Simulation summary

Task: estimate the r2SCAN ΔSCF on r2SCAN+rVV10 geometries result for a surface W atom (bonded to 10 W, and to Mo of the adsorbate; level with the adsorbate-free surface's top heavy atom; one of 2 alike) beside the adsorbed product of the step MoCl3* → MoCl2* + Cl* (earlier: MoCl5 dissociates at its bond to Cl, then the fragment gives Cl to the face) on clean W(110) (coverage = 0.88/nm2) (remark: its lab check passed, but had no case like this; one Cl had left the Mo atom beforehand, which the equation doesn't show; the product may have lower forms).
Answer: W 4f7/2 binding energy (referenced to the Fermi level, calibrated to one measured line) 31.01 eV, W 4f7/2 core-level shift with respect to the substrate line -0.38 eV, initial-state W 4f7/2 chemical shift referenced to the substrate signal -0.36 eV and final-state (screening) contribution to the W 4f7/2 binding energy shift from the substrate line -0.02 eV